Computed values

* bare Al(100), one impact of a neutral 25 eV Ar atom, incident along the normal, on a line that passes 1.06 Å from Al at the top and 1.96 Å from Al at the top, slab at 0 K, depths below the host's highest atom, negative above it: r²SCAN molecular dynamics (remark: one trajectory, not a mean) net potential-energy increase ΔEp after 326.5 fs 5.67 eV
* Si(100)-(2×1) with H-saturated dimers (1 H on each dimer Si), one impact of a neutral 50 eV Ar atom, incident at 55° from the normal, on a line that passes 1.07 Å from H 1.4 Å above the top and 1.85 Å from Si at the top, slab at 0 K, depths below the host's highest atom, negative above it: r²SCAN molecular dynamics (remark: one trajectory, not a mean) net potential-energy increase ΔEp after 184.9 fs 25.36 eV, net potential-energy increase ΔEp after 225.1 fs 22.90 eV, net potential-energy increase ΔEp after 346.2 fs 20.46 eV